Simulation summary

ωB97M-V/C-PCM//B3LYP-D4 gives In-As bond breaking by OH⁻(aq) in InAs modeled as an In(OH)₂(H₂O)-AsH₂ cluster (hydrolytic pathway, 1 M etchant, 2 added explicit waters) (remark: this method missed its lab check; the change with temperature is unreliable; the metal has fewer neighbors than in many solids, so may react far more easily than its film; the metal may hold too few waters; ωB97M-V's barriers on metals are below measured ones) a per-bond log10 TST rate (rate in s⁻¹) for 1 M etchant at T = 80 °C of -3.4.

DD-r2SCAN predicts that silicon at the gallium position neighboring the arsenic vacancy in GaAs (ground-state configuration in each charge state) (remark: the pair may not be bound) has a lowest diagonal component of the elastic dipole tensor in its principal axes, for charge state +2 and a Fermi level at the valence band edge (positive if it swells the crystal) of 1.6 eV, a middle of the three eigenvalues of the elastic dipole P, charge state q = +2, Fermi level pinned at the VBM, P > 0 for expansion of 1.6 eV and a P1 in the +2 charge state for EF = Ev (elastic dipole principal values ordered P1 ≥ P2 ≥ P3, positive for dilatation of the crystal) of 2.5 eV.

TASK on r2SCAN geometries gives GaSb (F-43m) with Zn on 1.56% of the Ga sites (2.7×10²⁰ cm⁻³) (periodic array of neutral dopants, at the undoped r2SCAN+rVV10 lattice, no spin-orbit coupling) (remark: not checked against measurements) an undoped-host L-valley offset EL − Ec of 0.217 eV, a conduction valley shift (EL − Ec)_doped − (EL − Ec)_undoped of -0.003 eV, a Δ-valley energy at 0.81 Γ–X relative to the CBM (undoped) of 0.670 eV and a doping-induced change in the Δ-valley energy (k = 0.81 ΓX) relative to the conduction band edge of -0.002 eV.

r2SCAN+rVV10 on rev-vdW-DF2 geometries gives an ordered monolayer of the carboxylic acid C8H8O2 (R-COOH → RCOO* + ½ H2, R = benzyl) on bare Mo(110) (4.77 molecules per nm², 2 per cell) (remark: this kind of calculation missed its lab check; such changes were mostly too negative; a carboxylate has bent over, and binds through its carbon too) a work function difference (coated minus uncoated) of -0.73 eV.

r2SCAN with half a core hole gives an O atom (neighbours Ga at 1.90 Å (which has 4 O), Zn at 1.99 Å (4 O), Zn at 2.15 Å (5 O), Zn at 2.21 Å (4 O); 2.55 Å from the defect) at an O vacancy (charge 0; the missing O was bonded to 2 Ga and 1 Zn; nearest metals Zn at 1.5 Å, Ga at 1.6 Å, Ga at 2.5 Å, Zn at 3.0 Å and Ga at 3.3 Å) in amorphous GaZnO_x (Ga/Zn = 1/1) (spectral broadening 1 eV, measured ZnO peak used as the energy calibration standard) (remark: such values missed their lab check; a learned potential made the glass) an oxygen K-edge photoabsorption onset (defined by σ reaching 0.25 Mb) of 531.84 eV, an O K-edge XAS centroid (528–548 eV) of 538.54 eV, a photon energy of the 1st of 3 absorption maxima at the oxygen K edge of 533.4 eV, a photon energy of O K-edge absorption peak 2 of 3 of 535.0 eV and an O K-edge XAS peak energy E_peak (3rd of 3) of 544.0 eV.

r2SCAN+rVV10//rev-vdW-DF2 gives the reaction COOH* → CO2* + H* on Si-terminated HfSi(210) (axes b < c < a) (remark: the same calculation in rev-vdW-DF2 missed its lab check) an activation energy (Ea) relative to the adsorbed reactant state of 0.57 eV.

RPBE ΔSCF on r2SCAN+rVV10 geometries predicts that an O atom (bonded to H and C; donating an H bond to O) of intact adsorbed 2,2,6,6-tetramethyl-3,5-heptanedione (enol) on (0001) face of ruthenium with 25% of its hcp hollows filled by oxygen in a 2×2 superstructure (adsorbed at an areal density of 0.57/nm²) (remark: not checked against measurements) has a core-level O 1s binding-energy shift (relative to O bonded to H and C in gaseous Hthd, after adding the adsorbate-free surface's work function) of -0.52 eV.

optB88-vdW on rev-vdW-DF2 geometries gives an ordered monolayer of the thiol C11H25NS (R-SH → RS* + ½ H2, R = 11-aminoundecyl) on Ir(111) (clean surface) (5.24 molecules/nm², 1 per cell) (remark: not checked against measurements; a thicker slab probably binds a little more strongly) a reaction energy per molecule relative to the uncoated surface and gas-phase molecules (negative = favorable) of -2.83 eV.

r2SCAN molecular dynamics predicts that the recoil ejection of GeH from the surface of Si₀.₅Ge₀.₅(100) with Si–Ge dimers carrying OH on the Si and H on the Ge, the Si end alternating from side to side along the row (T = 0 K, supercell area 1.22 nm², outward normal recoil of the whole GeH species, with its Ge atom 2.14 Å deeper than the topmost atom and 3 Ge–Si bonds to the surface) (remark: not checked against measurements) has a threshold recoil energy (at which the Ge leaves as Ge) of 8.37 eV.

rev-vdW-DF2 gives an ordered monolayer of the phosphonic acid C12H11O3P (R-PO(OH)2 → RPO3H* + H*, R = biphenyl-4-yl, H* on a surface anion) on bare SnO₂(110) in the rutile structure (remark: not checked against measurements; sensitive to the slab's thickness; a small difference, which magnifies errors; at one density or more, a proton has passed between the heads, so the equation gives their average form; at one density or more, protons moved, so the layer isn't quite the equation's product) a reaction energy per additional molecule as coverage goes from 2.33 to 3.11 nm⁻² (negative if favourable) of -2.7 eV.

PBEsol on HSE06 geometries predicts that Ga on Al's site next to a vacancy of Al in wurtzite AlN in P63mc (charge -2, spin 1/2, about Cs symmetry, nucleus: Al with 4 N at 1.80 to 1.93 Å, 3.8 Å from the atom with the most spin, mean of 2 alike) (remark: the isotropic part lacks core polarization) has an isotropic hyperfine parameter a for ²⁷Al of -3.20 MHz and a ²⁷Al anisotropic hyperfine constant b (A∥ = a + 2b) of 0.22 MHz.

DFT-HSE06 predicts that Nb on Hf's site next to Zr on Hf's site in monoclinic HfO2 in P21/c (charge -1, spin 1, about C1 symmetry, nucleus: Nb with 7 O at 2.11 to 2.28 Å, part of the defect and with the most spin) (remark: not checked against measurements) has a ⁹³Nb quadrupolar coupling constant (CQ) of 45.2 MHz and an EFG asymmetry (Vxx − Vyy)/Vzz of 0.82.

transition-state theory on PBEsol predicts that a single Al adatom on Rh(111) under 1.5% of biaxial tension (remark: not checked against measurements) has a Γ_hop per path in the easiest direction at 25 °C of 6.1e+08 s⁻¹, a Γ_hop per path in the easiest direction at 100 °C of 3.6e+09 s⁻¹, a Γ_hop per path in the easiest direction at 250 °C of 2.8e+10 s⁻¹ and a Γ_hop per path in the easiest direction at 400 °C of 8.5e+10 s⁻¹.

DFT (LDA) gives polar orthorhombic (Pca21) Hf₀.₅Zr₀.₅O₂ with Al on 3.12% of the cation sites and H on 1.56% of the anion sites (fully relaxed, single Zr₁₆Hf₁₅AlO₆₃H SQS) (remark: not checked against measurements) an average high-frequency dielectric constant ε∞ of 5.31.

DFT-HSE06 predicts that Mg on Ga's site next to Zn on Ga's site in beta-Ga2O3 in C2/m (in its lowest form at each charge) (remark: the pair may not be bound; not checked against measurements) has a ΔV_rel (q = -2, EF = EV) of 6.8 Å3, a charge-state -2 relaxation volume, Fermi level pinned to the conduction band edge of -8.0 Å3, a biaxial strain coefficient of the formation energy ((001) plane, tensile strain positive) in charge state -2, Fermi energy at the valence-band maximum of -110 meV/% and a strain coefficient of the formation energy for uniaxial stress along [100], tension positive, charge state q = -2, EF = VBM of -25 meV/%.

r2SCAN+rVV10 gives the reaction Si3H8(g) → Si2H5* + SiH3* (dissociative adsorption; Si2H5 goes to the Si adatom and SiH3 to the Si rest atom) at an adatom and the nearest rest atom (bare Si and bare Si) on clean Si(111)-2×2 with adatoms (1.54 nm² cell) an out-of-plane dipole moment change per cell from the starting surface to the transition state (outward positive) of 0.14 e Å and a Δμ (outward, per cell), adsorbed products minus pre-step surface of 0.13 e Å.

DFT-r2SCAN predicts that an In atom (bonded to 5 O; 3.75 Å from the defect) at an O vacancy (charge 0; the missing O was bonded to 2 In and 1 Zn; nearest metals Zn at 1.7 Å, In at 2.1 Å, In at 2.5 Å, Zn at 2.7 Å and In at 3.0 Å) in amorphous InZnO_x (In/Zn = 5/1) (remark: such values missed their lab check, which had only other elements; a learned potential made the glass; it may ionize in a larger cell) has an indium-115 quadrupolar coupling C_Q of 231 MHz and an electric-field-gradient (EFG) asymmetry η of 0.79.

r2SCAN+rVV10 gives the reaction HCl(g) → HCl(surface, split or whole) on HCl-covered Cu₂O(111) (14.5 HCl/nm², initially bare) (surface area of 1.24 nm² per cell) (remark: not checked against measurements; a rebuilt layer, which a real surface needn't reach) an avg. reaction energy, zero to current coverage of -1.27 eV and an incremental reaction energy, averaged from 9.7 per nm² up to this coverage of -0.97 eV.

PBEsol on r2SCAN geometries gives V migration by the vacancy mechanism in Ta2AlC in P63/mmc (on Al's site, paired with a vacancy of Al) (remark: not checked against measurements; a lower resting form in this method isn't counted) a vacancy–solute binding energy, positive for attraction of -0.07 eV.

LAK on r2SCAN geometries predicts that a Zn atom (bonded to 4 O; 2.49 Å from the defect) at interstitial H (charge +1; as a hydroxyl; nearest metals Zn at 2.4 Å, Zn at 2.5 Å, Zn at 2.5 Å, Zn at 2.6 Å and Zn at 2.6 Å) in amorphous Ga-Zn oxide (Ga:Zn = 1:5) (remark: such values missed their lab check; a learned potential made the glass; the sign means little, as η is near 1) has a ⁶⁷Zn quadrupolar coupling constant C_Q of -11.5 MHz.

HSE06 on r2SCAN geometries predicts that an O atom (bonded to 1 In, 2 Ga and 1 Zn; 2.41 Å from the defect) at an O vacancy holding one H (charge +1; as H on metal; the missing O was bonded to 1 In, 1 Ga and 1 Zn; nearest metals Ga at 2.1 Å, Zn at 2.1 Å, In at 2.7 Å, Ga at 2.7 Å and Zn at 3.1 Å) in a-InGaZnO (In:Ga:Zn = 1:4:1) (remark: such values missed their lab check; a learned potential made the glass) has an electric quadrupole coupling constant C_Q of the O-17 nucleus of -1.60 MHz.

transition-state theory on ωB97M-V//r2SCAN+rVV10 predicts that the reaction O-Co(MeCp)* + H2O → O-Co(OH)* + MeCpH (co-reactant's ligand exchange; following O-H* + Co(MeCp)2 → O-Co(MeCp)* + MeCpH; the grafted Co is bonded to one O and one OH of the surface) on α-cristobalite SiO2(101) with 4.9 single silanols per nm² (1.63 nm² cell) (remark: r2SCAN+rVV10 missed its lab check on barriers; a higher saddle may lie on the way; a spin crossing wasn't calculated; the products lie above the transition state; the reference surface relaxed to a lower form) has a log10 of the gas-surface reaction rate in s⁻¹ per free site at a reactant gas pressure of 1 Torr and 100 °C of -5.9, a log10 of the gas-surface reaction rate in s⁻¹ per free site at a reactant gas pressure of 1 Torr and 200 °C of -4.4, a log10 of the gas-surface reaction rate in s⁻¹ per free site at a reactant gas pressure of 1 Torr and 300 °C of -3.3, a log10 of the gas-surface reaction rate in s⁻¹ per free site at a reactant gas pressure of 1 Torr and 400 °C of -2.6, a log10 of the rate constant in s⁻¹ from the adsorbed state at 100 °C of 0.1 and a log10 of the rate constant in s⁻¹ from the adsorbed state at 200 °C of 2.8.

DFT-r2SCAN predicts that Ag substituting for Si at the (011) twin boundary in MnP-type NiSi (one solute atom per 0.66 nm²) (remark: not checked against measurements) has a lowest segregation energy, referenced to a substitutional site in bulk NiSi (negative values favour segregation) of 0.07 eV.

RPBE at r2SCAN's lattice gives Al on Si's site next to a vacancy of C in 4H-SiC in P63mc (4H polytype, charge -2, Cs symmetry, local vibrational mode: the 2nd highest of 3, mostly of atoms other than the defect's Al, in a phonon gap) (remark: its lab check passed, but had no case like this) a harmonic wavenumber ν̃ of 669 cm⁻¹.